DFT results

Q: What does HSE06 give for the (010) face of monoclinic NaAlSe2 (C2/c, #15) (thickness t = 8.8 Å)?
A: The surface energy per unit area is 0.11 J m⁻².

Task: estimate the WC result for the (100) face of monoclinic Pb2Sn2SeTe3 (C2/m, #12) (thickness t = 21.8 Å) (remark: doubtful: it includes the strain energy of another functional's geometry).
Answer: surface energy per unit area 0.46 J m⁻²

Task: estimate the BLYP result for the (100) face of monoclinic Ni7In3 (C2/m, #12) (thickness t = 13.0 Å) (remark: doubtful: it includes the strain energy of another functional's geometry).
Answer: surface energy per unit area 0.71 J m⁻²

Task: estimate the HISS result for the (100) surface of Sc2Pd2Ga (Immm) (8.5 Å film) (remark: doubtful: it includes the strain energy of another functional's geometry).
Answer: surface energy per unit area 1.62 J m⁻²

Task: estimate the r2SCAN+D3(BJ)-ATM result for the (010) face of orthorhombic Cd2ZnSe3 (Imm2, #44) (thickness t = 18.9 Å).
Answer: surface energy per unit area 0.48 J m⁻²

Q: What does HSE06 give for the (100) face of monoclinic Pt2AuZn6 (C2/m, #12) (thickness t = 8.1 Å) (remark: doubtful: it includes the strain energy of another functional's geometry)?
A: The surface energy per unit area is 1.45 J m⁻².

Task: estimate the r2SCAN+SOC result for the (010) face of orthorhombic ordered Ta0.5Nb0.5W3 (Imm2, #44) (thickness t = 11.2 Å) (remark: doubtful: it includes the strain energy of another functional's geometry).
Answer: surface energy per unit area 3.34 J m⁻²

Task: estimate the PBEsol result for the (100) face of tetragonal NiAg2Zn5 (I4/mmm, #139) (thickness t = 10.0 Å).
Answer: surface energy per unit area 1.24 J m⁻²

Q: What does HSE06 give for the (0001) face of rhombohedral Sr4HgPb2 (R-3m, #166) (thickness t = 9.2 Å) (remark: doubtful: it includes the strain energy of another functional's geometry)?
A: The surface energy per unit area is 0.35 J m⁻².

Task: estimate the PBEsol result for the (110) surface of CsAgS3 (C2/c) (10.3 Å film) (remark: doubtful: a label or description may not fit the structure that was computed).
Answer: surface energy per unit area 0.19 J m⁻²

Q: What does PBEsol give for the (100) face of monoclinic MnCo4Ni8 (C2/m, #12) (thickness t = 7.8 Å)?
A: The surface energy per unit area is 2.95 J m⁻².

Task: estimate the HSE06 result for the (010) face of monoclinic Ca3Zn2Ge4 (C2/m, #12) (thickness t = 8.4 Å) (remark: doubtful: it includes the strain energy of another functional's geometry).
Answer: surface energy per unit area 0.82 J m⁻²

Q: What does PBEsol give for the (110) surface of NiCuAl2 (Fm-3m) (6.2 Å film)?
A: The surface energy per unit area is 1.51 J m⁻².

Q: What does MACE-MPA-0 (machine-learned potential) give for the (100) face of monoclinic Fe5Ga (C2/m, #12) (thickness t = 13.8 Å)?
A: The surface energy per unit area is 2.46 J m⁻².

Task: estimate the PBEsol result for the (100) face of monoclinic TlHfSe2Cl (P21/m, #11) (thickness t = 8.2 Å).
Answer: surface energy per unit area 0.15 J m⁻²

Task: estimate the r2SCAN+SOC result for the (11-20) face of rhombohedral CuIrS2 (R-3m, #166) (thickness t = 10.7 Å).
Answer: surface energy per unit area 1.06 J m⁻²

Task: estimate the PET-OMat-S (machine-learned potential) result for the (110) face of tetragonal HfZrAg (I4mm, #107) (thickness t = 11.3 Å).
Answer: surface energy per unit area 1.66 J m⁻²

Task: estimate the PBEsol result for the (010) face of orthorhombic indium bismuthide (InBi) (Pmmn, #59) (thickness t = 14.1 Å).
Answer: surface energy per unit area 0.47 J m⁻²

Q: What does optPBE-vdW give for the (11-20) face of trigonal BaPtTeO6 (P312, #149) (thickness t = 7.9 Å) (remark: doubtful: it includes the strain energy of another functional's geometry)?
A: The surface energy per unit area is 1.41 J m⁻².

Task: estimate the PET-OMat-S (machine-learned potential) result for the (101) face of tetragonal tantalum diarsenide (TaAs2) (I4/mmm, #139) (thickness t = 9.5 Å).
Answer: surface energy per unit area 0.59 J m⁻²

Q: What does PBEsol give for the (110) surface of IrPtGe4 (I41/amd) (6.3 Å film)?
A: The surface energy per unit area is 1.13 J m⁻².

Q: What does HSE06 give for the (100) face of tetragonal europium dicarbide (EuC2) (I4/mmm, #139) (thickness t = 9.5 Å) (remark: doubtful: it includes the strain energy of another functional's geometry)?
A: The surface energy per unit area is 0.89 J m⁻².

Task: estimate the PET-OMAD-S (machine-learned potential) result for the (100) face of tetragonal tantalum phosphide (TaP) (I41md, #109) (thickness t = 5.0 Å).
Answer: surface energy per unit area 2.99 J m⁻²

Task: estimate the PBEsol result for the (11-20) face of rhombohedral InGaAl3Sb5 (R3m, #160) (thickness t = 4.4 Å).
Answer: surface energy per unit area 0.47 J m⁻²